Simulation summary

bare cobalt(0001) versus amorphous SiO2, OH coverage 4.1 nm⁻², initial uptake of tricarbonyl(trimethylenemethane)ruthenium after the inhibitor acetylacetone (enol) (100 Pa; a layer with a one-molecule gap in each cell wherever it stays), precursor at 10 Pa
functional: transition-state theory on optB88-vdW//r²SCAN+rVV10 (no better than guessing on published processes)
remark: r2SCAN+rVV10 missed its lab check on sticking probabilities; first steps on ideal surfaces, not a film's selectivity; one patch of a glass that a learned potential made; the limits are for a further step that takes 1 s or no time; the reference surface relaxed to a lower form; the slab has a lower form; this approach missed its lab check on selectivity; uptake on Co(0001) may be too high
lower limit of log10 of the uptake rate on Co(0001) over that on SiO2 (250 °C): 4.7
lower limit of log10 of the uptake rate on Co(0001) over that on SiO2 (350 °C): 4.8
upper limit of log10 of the uptake rate on Co(0001) over that on SiO2 (250 °C): 6.9
upper limit of log10 of the uptake rate on Co(0001) over that on SiO2 (350 °C): 8.7